DFT results

Formula & Case & Method & Remark & Result \\
\hline
a-InGaZnO (In:Ga:Zn = 2:3:1) with one O atom replaced by F & charge +1, as a fluoride ion, with F bonded to Ga at 2.05 Å, Zn at 2.09 Å, Zn at 2.13 Å, In at 2.42 Å & r2SCAN meta-GGA & a learned potential made the glass; a lower form of another sort isn't counted & maximum harmonic wavenumber ν̃_max of the defect atoms, host held fixed 327 cm⁻¹; QTAIM charge of that F atom -0.80 e \\
O-site Cl in amorphous In-Zn mixed oxide ([In]:[Zn] = 1:2) & charge +1, as a chloride ion, with Cl bonded to Zn at 2.32 Å, In at 2.47 Å, In at 2.90 Å & r2SCAN meta-GGA & a learned potential made the glass & maximum harmonic wavenumber ν̃_max of the defect atoms, host held fixed 252 cm⁻¹; QTAIM charge of that Cl atom -0.62 e \\
F on O's site in amorphous Ga-Zn oxide (Ga:Zn = 5:1) & charge +1, as a fluoride ion, with F bonded to Ga at 1.90 Å, Ga at 1.95 Å, Zn at 2.44 Å & r2SCAN meta-GGA & a learned potential made the glass & maximum harmonic wavenumber ν̃_max of the defect atoms, host held fixed 498 cm⁻¹; QTAIM charge of that F atom -0.80 e \\
O-site F in amorphous In-Ga mixed oxide ([In]:[Ga] = 1:5) & q = +1, fluoride, d(F–Ga) = 1.84 Å, d(F–In) = 2.22 Å & r2SCAN meta-GGA & a learned potential made the glass & maximum harmonic wavenumber ν̃_max of the defect atoms, host held fixed 490 cm⁻¹; QTAIM charge of that F atom -0.77 e \\
N on O's site in amorphous In-Ga-Zn oxide (In:Ga:Zn = 1:1:4) & charge -1, as a nitride ion, with N bonded to Ga at 1.90 Å, Ga at 1.95 Å, Zn at 2.01 Å, Ga at 2.05 Å & r2SCAN meta-GGA & a learned potential made the glass & maximum harmonic wavenumber ν̃_max of the defect atoms, host held fixed 649 cm⁻¹; QTAIM charge of that N atom -1.60 e \\
interstitial F in a non-crystalline In-Ga-Zn mixed oxide (In:Ga:Zn = 1:2:1 by moles of metal) & q = -1, fluoride, d(F–Zn) = 2.04 Å, d(F–Ga) = 2.05 Å & r2SCAN meta-GGA & a learned potential made the glass & maximum harmonic wavenumber ν̃_max of the defect atoms, host held fixed 355 cm⁻¹; QTAIM charge of that F atom -0.81 e \\
a-InGaZnO (In:Ga:Zn = 1:1:2) with one O atom replaced by F & charge -1, as a fluoride ion, with two electrons trapped near it, with F bonded to Ga at 1.94 Å, Ga at 2.10 Å, Zn at 2.16 Å & r2SCAN meta-GGA & a learned potential made the glass; in a larger cell the conduction band may take its electrons & maximum harmonic wavenumber ν̃_max of the defect atoms, host held fixed 387 cm⁻¹; QTAIM charge of that F atom -0.80 e \\
interstitial F in amorphous In-Ga oxide (In:Ga = 3:1) & charge -1, as a fluoride ion, with F bonded to Ga at 2.05 Å, Ga at 2.07 Å, In at 2.19 Å & r2SCAN meta-GGA & a learned potential made the glass & maximum harmonic wavenumber ν̃_max of the defect atoms, host held fixed 418 cm⁻¹; QTAIM charge of that F atom -0.80 e \\